Simulation summary

a dielectric-dependent hybrid+SOC predicts that a LaGa$_x$Sc$_{1-x}$O$_3$ (x = 0.25)/PbHfO$_3$ heterostructure (substrate: PbHfO$_3$(001)) (remark: this method failed a lab check: barrier for electrons) has a conduction band offset E$_c$(PbHfO$_3$) − E$_c$(LaGa$_{0.25}$Sc$_{0.75}$O$_3$) of -1.96 eV.
r2SCAN+rVV10 with HSE06 band edges gives ZnSnP$_2$ (110) on top of Ge (110) a valence band offset E$_v$(ZnSnP$_2$) − E$_v$(Ge) of -0.897 eV and a conduction band offset E$_c$(ZnSnP$_2$) − E$_c$(Ge) of 0.149 eV.